InCsGe2I6 (space group R3) by r²SCAN+rVV10 → cell volume per atom 41.4 Å3/atom